With r²SCAN, we obtain for an interstitial hydrogen atom in rhombohedral Zr3Ta2C5 [R-3m] a H binding energy (one added atom) of -0.99 eV, a relaxation volume of one H interstitial of 2.4 Å^3 and a net spin moment change of the simulation cell after inserting one hydrogen atom of 0.00 μ_B.

With r²SCAN, we obtain for Fe31Pd32P [I4/mmm] an atomic volume of 13.7 Å^3/atom.